[PBE] Mg4OTe3 (space group No. 215): calculated smallest direct gap = 2.61 eV
[HSE06] BH5Mg (space group No. 22): calculated smallest direct gap = 5.97 eV